formula	space group	case	theory	remark	result
zirconium disilicide	Cmcm, orthorhombic	self-supporting film (orientation (010), thickness 2.48 nm), 16 atomic planes, both surfaces ending in Si 2.14 Å above the adjacent Zr plane as cut	RPBE on rescaled r²SCAN geometries	not checked against measurements	excess energy over the bulk crystal (0 K, surplus atoms referred to diamond Si) 0.149 eV/atom; excess energy per nominal surface area (0 K, surplus atoms referred to diamond Si) 1.75 J/m²
Al₃Os₂	I4/mmm, tetragonal	self-supporting film (orientation (110), thickness 1.32 nm), thickness of 6 atomic planes	r2SCAN	not checked against measurements	excess energy over the bulk crystal (0 K) 0.307 eV/atom; excess energy per nominal surface area (0 K) 2.37 J/m²